Simulation summary

Task: estimate the HSE06 hybrid DFT result for Zr incorporated on the Bi sublattice (Zr_Bi) (site 1 of 2) in rhombohedral BaBiO₃ in #148 (1 in 8).
Answer: calculated maximum bandgap in the neighbourhood of the Fermi energy 0.287 eV and calculated energy gap between occupied and unoccupied states 0.000 eV

Task: estimate the LAK result for neutral Pt on the As site (Pt_As) in CaPtAs in #187 (24-atom cell, from the pure elements) (remark: doubtful: it includes the strain energy of another functional's geometry).
Answer: defect formation enthalpy ΔHf 1.3 eV

Task: estimate the DFT (PBEsol) result for Ca₃ZnAl₃Ge₂ in #189.
Answer: formation enthalpy -0.5 eV atom⁻¹

Q: What does HISS give for a (100)-oriented surface of BeZn₃Te₄ in #121 (14.9 Å film)?
A: The CBM depth below vacuum is 4.2 eV.

Task: estimate the HSE06 hybrid DFT result for a neutral O interstitial defect (Oᵢ) in Ti₂In₂N in #166 (35-atom cell).
Answer: DOS within ~0.4 eV of EF 0.387 states/eV per atom

Q: What does r2SCAN meta-GGA give for Ba₄AlInSn₂As₂ in #6?
A: The bulk modulus K is 28 GPa.

Task: estimate the r2SCAN meta-GGA result for Zr₄NiGa in #124.
Answer: formation enthalpy -0.4 eV atom⁻¹

Measurements on undoped Sc2Se3 (Fddd) find a band gap of 2.13 eV.
Task: estimate the DFT (PBEsol) result for a neutral O interstitial in Sc2Se3 in P-31c (40-atom cell).
Answer: calculated maximum bandgap in the neighbourhood of the Fermi energy 0.782 eV and calculated energy gap between occupied and unoccupied states 0.782 eV

Q: What does SevenNet-0 (machine-learned potential) give for Mg4Zn4TeSSe6 in Cm?
A: The average volume per atom is 26 Å³ per atom.

Q: What does DFT (PBEsol) give for LaCoC in #131?
A: The cell parameter a is 3.622 Å and the unit cell dimension c is 7.626 Å.

Task: estimate the mBEEF result for a (001)-oriented surface of PtCu₈ in #139 (7.3 Å film) (remark: doubtful).
Answer: DOS within ~0.2 eV of EF 0.342 states/eV per atom

Task: estimate the PET-MAD-S 1.6 (machine-learned potential) result for Y incorporated on the Sr sublattice (Y_Sr) (3-fold site) in Sr₅Bi₃ in #193 (1 in 20).
Answer: ΔE_sub 0.9 eV

Task: estimate the DD-RSH-CAM result for ZrSnPtS₆ in #156.
Answer: calculated maximum bandgap in the neighbourhood of the Fermi energy 1.312 eV and calculated energy gap between occupied and unoccupied states 1.312 eV

Q: What does MACE-MPA-0 (machine-learned potential) give for AuAsO₄ in #82?
A: The formation enthalpy is -0.8 eV atom⁻¹.

Task: estimate the r²SCAN+D3(BJ)-ATM+SOC result for Cl substituting for Te (site 1 of 2) in Cd7S2Se3Te2 in Cm (1 in 6) (remark: doubtful: it includes the strain energy of another functional's geometry).
Answer: ΔE_sub -0.1 eV

Task: estimate the r2SCAN meta-GGA result for Ta incorporated on the Mo sublattice (Ta_Mo) in WMoSi₂ in #99 (1 in 8).
Answer: DOS within ~0.4 eV of EF 0.300 states/eV per atom

Q: What does r2SCAN meta-GGA give for a (100) film of AgAlO2 (about 11 Å thick)?
A: The VBM depth below vacuum is 5.5 eV.

Q: What does r2SCAN meta-GGA give for Hf₄Zr₄MoW₃Ir₄ in #215?
A: The formation enthalpy is -0.5 eV atom⁻¹.

Task: estimate the r2SCAN meta-GGA result for As incorporated on the Te sublattice (As_Te) (site 1 of 2) in Cu₂ZnSiSTe₃ in #8 (1 in 12).
Answer: cell parameter a 8.021 Å, b-axis lattice constant 8.207 Å, unit cell dimension c 7.006 Å, average bond length at the dopant site (4 nearest neighbors) 2.379 Å and relative change in mean atomic volume -1.607 %

Task: estimate the DFT (PBEsol) result for a (112̄0)-oriented surface of NaGeP in #186 (10.9 Å film).
Answer: specific surface energy 0.7 J/m2

Task: estimate the PET-OMat-S (machine-learned potential) result for a neutral La vacancy (next to 4 Ge, 4 La, 8 Ni and 6 P) in La2Ni4GeP3 in P4mm (30-atom cell, from the pure elements).
Answer: defect formation enthalpy ΔHf 3.9 eV

Task: estimate the DFT (PBEsol) result for Cd incorporated on the In sublattice (Cd_In) in a sheet of InGaSeTe (1 in 9) (remark: doubtful).
Answer: ΔE_sub 0.4 eV

Task: estimate the PBE0+SOC result for NaLuRhSb in #44.
Answer: calculated band gap 0.8 eV

Q: What does r2SCAN meta-GGA give for a (10-10) film of Mg5Cu (about 9 Å thick ({11-20} on the underlying hexagonal axes))?
A: The DOS within ~0.2 eV of EF is 0.386 states/eV per atom.